crystal; space group; system; theory; minimum Y–Se interatomic distance in charge state +1 [Å]; off-center displacement of Y (charge state +1) [Å]
ordered Mg0.5Zn0.5Se; P-4m2, No. 115; Y-on-Mg substitution, alloy with an ordered atomic arrangement; r²SCAN+rVV10; 2.73; 0.02